{"compound": "Pd₈Zn₂Sb(110) slab", "space_group": "C2/m", "system": "7.7 Å slab", "method": "DFT-PBEsol", "workfunction [eV]": 4.6}